AuCuAgIn4 (P1) was studied in r2SCAN+D3(BJ)-ATM (remark: doubtful: it includes the strain energy of another functional's geometry), where its mixing enthalpy with respect to C2/m AuAg2In4 and C2/m AuCu2In4 equals 16.06 meV per atom.